Calculated properties

When tetragonal ordered Cs₀.₅Rb₁.₅S [P4̄m2] is calculated with GGA-PBEsol (remark: without LO-TO splitting), the top zone-centre optical mode is 178 cm⁻¹.